crystal, space group, system, functional, median mean free path of heat carriers [nm], median group velocity vg of the heat carriers [km s⁻¹], median phonon scattering time for heat-carrying modes [ps]
VSbO4, I41md, at 300 K, DFT-r2SCAN, 99, 4.1, 22